[PBEsol ΔSCF on r2SCAN+rVV10 geometries] clean In0.5Ga0.5As(110) surface, surface In atom (bonded to 3 As, and to Cl of the adsorbate; 0.3 Å below the adsorbate-free surface's top heavy atom) beside reacted HCl (split into Cl (on In) and H (on As)), coverage 0.69 per nm² (remark: its lab check passed, but had no case like this; the alloy is an ordered stand-in; other products may be lower): core-level In 3d5/2 binding-energy shift (relative to the substrate's own line) = -0.18 eV
[r2SCAN] non-crystalline In-Ga oxide of metal composition In:Ga = 1:2, O atom (neighbours Ga at 1.88 Å (which has 5 O), Ga at 2.01 Å (6 O), In at 2.17 Å (6 O), In at 2.34 Å (6 O); 2.69 Å from the defect) at an O vacancy (charge +2; the missing O was bonded to 1 In and 2 Ga; nearest metals Ga at 2.1 Å, In at 2.1 Å, Ga at 2.2 Å, Ga at 2.6 Å and Ga at 3.4 Å) (remark: such values missed their lab check; a learned potential made the glass): quadrupole coupling C_Q of ¹⁷O = 0.49 MHz, field-gradient asymmetry η = 0.47
[r2SCAN+rVV10] six-coordinate site of α-AlF3(01-12), reaction Al* + 3 F* + HCOOH(g) → Al vacancy + AlF2(HCOO)(g) + HF(g) at a top Al atom (originally bonded to 6 F), 1.92 nm² cell (remark: this method missed its lab check on which materials etch): overall reaction energy per atom removed = 5.40 eV
[r2SCAN] non-crystalline In-Ga oxide of metal composition In:Ga = 3:1, In atom (bonded to 5 O; to 7 O without the defect; 2.69 Å from the defect) at an O vacancy (charge +2; the missing O was bonded to 4 In; nearest metals In at 2.2 Å, In at 2.4 Å, In at 2.7 Å, In at 2.7 Å and In at 3.3 Å) (remark: not checked against measurements; a learned potential made the glass; includes a lasting rearrangement of the glass; without the cell's charged background, about 0.2 eV higher per unit of positive charge; with the core hole its sign may differ): initial-state In 1s binding-energy shift (relative to its element's mean in the defect-free film) = 0.23 eV, initial-state In 1s binding-energy shift (relative to the same atom without the defect) = 0.05 eV
[HSE06] orthorhombic YF3 (Pnma), bromine replacing fluorine, on the 4c site with 3 Y + 8 F neighbours at a mean 2.63 Å (remark: a charge may not be stable): zero phonon line (electron capture at charge +1) = 7.61 eV, relaxation energy (electron capture at charge +1) = 1.41 eV, mean phonon energy (electron capture at charge +1) = 47 meV, lower bound on the Huang Rhys factor (electron capture at charge +1) = 30.1, classical barrier to nonradiative capture (electron capture at charge +1) = 6.80 eV, emission peak if radiative (electron capture at charge +1) = 6.20 eV
[r2SCAN] ZnSe, titanium replacing zinc, in its lowest form at each charge (remark: not checked against measurements): transition level above valence band (+1/0) = 1.14 eV, pressure coefficient of the transition level's height above the valence band (+1/0) = -7 meV/GPa, pressure coefficient of the transition level's depth below the conduction band (+1/0) = 73 meV/GPa; vs measured: ZnSe (F-43m): defect level above the valence band 1.75 eV (for Ti, donor (0/+), substitutional on cation site)
[r2SCAN+rVV10] amorphous Nb2O5, reaction Nb-O + CH3OH → Nb-OCH3 + H-O of one molecule with one Nb-O bond, at one 3.39 Å bond picked for a low transition state, with the attacked Nb bonded to 5 O, and the leaving O to 2 Nb at angles of 113° and 134° to the bond (remark: not checked against measurements; a learned potential made the glass; other bonds change too; the search is unsure in glasses with a metal; counted from a lower form of the glass): energy of the molecule beside the bond before it reacts (relative to the free gas and the empty glass) = -0.80 eV
[PBEsol] hexagonal Co (P63/mmc), in hydrostatic tension (remark: past the first instability in PBEsol): volume change (at 8% mean linear strain) = 26.0 %, volume change (at 10% mean linear strain) = 33.1 %, volume change (at 12% mean linear strain) = 40.5 %, volume change (at 14% mean linear strain) = 48.2 %, volume change (at 16% mean linear strain) = 56.1 %, volume change (at 18% mean linear strain) = 64.3 %